Calculated properties

hybrid DFT (HSE06) run on Na2LiFeH6 [P-3m1, trigonal], moments aligned ↑↑↓ finished: maximum atom-resolved spin moment = 1.147 Bohr magnetons
r2SCAN+rVV10 run on orthorhombic iron tetraboride finished: DOS within ~0.2 eV of EF = 0.355 states/eV per atom
PBEsol+DMFT run on La2Mo2C3 [C2/m, monoclinic] finished: theoretical energy gap = 0.00 eV
DFT-LDA run on Pb2CdTe3 [I4/mmm, tetragonal] finished: DOS within ~0.2 eV of EF = 0.180 states/eV per atom
DFT (r2SCAN) run on SnGe4C [Cm, monoclinic], [001] axis strained uniaxially by -1% finished: V/N = 20.3 Å³ per atom
DFT (r2SCAN) run on YGaCl6 [R-3, rhombohedral] finished: c33 = 66.30 GPa, c44 = 29.77 GPa, Poisson's ratio (Hill) = 0.216, polycrystalline longitudinal elastic wave velocity vl = 4.237 km/s, transverse elastic wave velocity in the polycrystal = 2.549 km/s, Debye temperature from elastic constants = 289.3 K
MACE-MPA-0 (machine-learned potential) run on HfNi7 [P-6m2, hexagonal] finished: c44 = 55.58 GPa, Poisson's ratio (Hill) = 0.343, polycrystalline longitudinal elastic wave velocity vl = 5.088 km/s, transverse elastic wave velocity in the polycrystal = 2.490 km/s, Debye temperature from elastic constants = 364.4 K
DFT (PBEsol) run on V2WC2 [Cmc21, orthorhombic] finished: theoretical energy gap = 0.00 eV
DFT-LDA run on Xe (xenon) [Fm-3m, cubic], pressure: 2 GPa finished: direction-averaged hole mass mh (harmonic mean) = 0.970 m_0
BEEF-vdW run on La3Cu [Imm2, orthorhombic] (remark: doubtful: it includes the strain energy of another functional's geometry) finished: energy difference ΔE with respect to the Cmcm phase = 48.35 meV/atom
hybrid DFT (HSE06) run on W2Ru5Ni [Amm2] finished: DOS within ~0.2 eV of EF = 0.399 states/eV per atom
DFT (r2SCAN) run on Sc3SbIn2F14 [Imm2, orthorhombic] finished: direction-averaged hole mass mh (harmonic mean) = 1.479 m_0